Calculated properties

| compound | space group | method | absorption of a small sphere in water (400 to 700 nm) [μm²/μm³] | absorption of a small sphere in water (700 to 1350 nm) [μm²/μm³] |
|---|---|---|---|---|
| Mg-Pt-Zn compound MgPt3Zn2 | No. 123 | r2SCAN | 19 | 5.7 |
| Mo-Al compound Mo3Al8 | No. 12 | r2SCAN | 6.0 | 1.7 |
| Zr-Ag compound ZrAg2 | No. 139 | r2SCAN | 19 | 4.5 |
| InGa12Al6 | R-3m | r2SCAN | 4.5 | 1.0 |